DFT results

Calculations on the recoil ejection of HfBr3 from the surface of initially bare amorphous HfO₂, then with 7.5 HBr per nm² added (HfBr₃ launched outward along the surface normal with 3.584 eV, all its atoms at one velocity, 2 Hf-Br and 1 Hf-O surface bonds, Hf 1.29 Å below the highest atom, 1.19 nm² cell at 0 K, single run, the outgoing fragment being the kicked atoms with any ligands still hanging on, minus any that broke away) with r2SCAN molecular dynamics (remark: may be off, as the trajectory didn't conserve energy well; a learned potential made the glass) yield a local magnetic moment of the ejected fragment (atomic spheres) at 41.8 fs of 0.00 μB, a local magnetic moment of the ejected fragment (atomic spheres) at 91.3 fs of 0.00 μB, a local magnetic moment of the ejected fragment (atomic spheres) at 154.3 fs of 0.00 μB, a local magnetic moment of the ejected fragment (atomic spheres) at 235.3 fs of 0.00 μB, a local magnetic moment of the ejected fragment (atomic spheres) at 329.8 fs of 0.00 μB and a local magnetic moment of the ejected fragment (atomic spheres) at 424.3 fs of 0.00 μB. With r2SCAN molecular dynamics, we obtain for the recoil ejection of SiO2(OH)2 from the surface of Si0.5Ge0.5(100)-(2×1), with one H on each dimer atom, then modified (added O: 13.1 per nm²) (kick along the outward normal to the group SiO2(OH)2 as a whole with ligands that it shared with its neighbours, which has 1 O-Ge and 1 O-Si bonds to the surface and whose Si lies 1.80 Å below the highest atom, 1.22 nm² cell at 0 K, one trajectory after a recoil of 12.43 eV, the departing fragment being the kicked atoms with any ligands that hung on them, less any that have broken away) (remark: may be off, as the trajectory didn't conserve energy well) a local magnetic moment of the ejected fragment (atomic spheres) at 11.8 fs of 0.00 μB, a local magnetic moment of the ejected fragment (atomic spheres) at 23.8 fs of 0.00 μB, a local magnetic moment of the ejected fragment (atomic spheres) at 40.3 fs of 0.00 μB, a local magnetic moment of the ejected fragment (atomic spheres) at 65.54 fs of 0.00 μB, a local magnetic moment of the ejected fragment (atomic spheres) at 112.96 fs of 0.00 μB and a local magnetic moment of the ejected fragment (atomic spheres) at 164.82 fs of 0.00 μB.